YRhInGa4 (P4/mmm)
functional: SevenNet-0 (machine-learned potential)
elastic stiffness constant C44: 16.25 GPa
Voigt-Reuss-Hill Poisson ratio ν_VRH: 0.391
polycrystalline longitudinal sound velocity: 3.813 km/s
transverse elastic wave velocity in the polycrystal: 1.611 km/s
θ_D from elastic constants: 201.9 K

Hf2ZnCu (P4/mmm)
functional: PET-OMAD-S (machine-learned potential)
elastic stiffness constant C44: 64.55 GPa
Voigt-Reuss-Hill Poisson ratio ν_VRH: 0.366
polycrystalline longitudinal sound velocity: 3.769 km/s
transverse elastic wave velocity in the polycrystal: 1.732 km/s
θ_D from elastic constants: 226.6 K

WMoSi3C5 (R3m)
functional: PET-OMat-S (machine-learned potential)
elastic stiffness constant C44: 61.68 GPa
Voigt-Reuss-Hill Poisson ratio ν_VRH: 0.324
polycrystalline longitudinal sound velocity: 7.261 km/s
transverse elastic wave velocity in the polycrystal: 3.709 km/s
θ_D from elastic constants: 549.2 K

B3N2P (I-4m2)
functional: PET-MAD-S 1.6 (machine-learned potential)
elastic stiffness constant C44: 300.6 GPa
Voigt-Reuss-Hill Poisson ratio ν_VRH: 0.173
H_V (empirical estimate): 31.76 GPa
polycrystalline longitudinal sound velocity: 12.64 km/s
transverse elastic wave velocity in the polycrystal: 7.947 km/s
θ_D from elastic constants: 1325 K

Ga4Al2Sb3As3 (P-4m2)
functional: DFT (PBEsol)
elastic stiffness constant C44: 42.60 GPa
Voigt-Reuss-Hill Poisson ratio ν_VRH: 0.259
H_V (empirical estimate): 5.154 GPa
polycrystalline longitudinal sound velocity: 4.597 km/s
transverse elastic wave velocity in the polycrystal: 2.623 km/s
θ_D from elastic constants: 293.9 K

Ni5Au (P4/mmm)
functional: PET-OMat-S (machine-learned potential)
elastic stiffness constant C44: 97.27 GPa
Voigt-Reuss-Hill Poisson ratio ν_VRH: 0.348
polycrystalline longitudinal sound velocity: 4.899 km/s
transverse elastic wave velocity in the polycrystal: 2.365 km/s
θ_D from elastic constants: 345.4 K

ordered Cs0.5K0.5CaSb (P4mm)
functional: PET-OMAD-S+D3(BJ) (machine-learned potential)
elastic stiffness constant C44: 5.57 GPa
Voigt-Reuss-Hill Poisson ratio ν_VRH: 0.310
polycrystalline longitudinal sound velocity: 3.104 km/s
transverse elastic wave velocity in the polycrystal: 1.629 km/s
θ_D from elastic constants: 162.2 K

Zr4CuGaC2 (P-6m2)
functional: SevenNet-0 (machine-learned potential)
elastic stiffness constant C44: 45.58 GPa
Voigt-Reuss-Hill Poisson ratio ν_VRH: 0.342
polycrystalline longitudinal sound velocity: 5.354 km/s
transverse elastic wave velocity in the polycrystal: 2.622 km/s
θ_D from elastic constants: 341.9 K